Calculated properties

MACE-MPA-0 (machine-learned potential) predicts that VAu3 (space group Pm-3m) has a bulk modulus of 121 GPa. PET-OMat-S (machine-learned potential) gives Bi2IrBa (space group Cmcm, #63) a bulk modulus of 51 GPa. EAM (force field) gives AlCo2 (space group P63/mmc, #194) a bulk modulus of 145 GPa. SevenNet-l3i5 (machine-learned potential) gives MgSrS2O8 (space group R-3, #148) a bulk modulus of 52 GPa.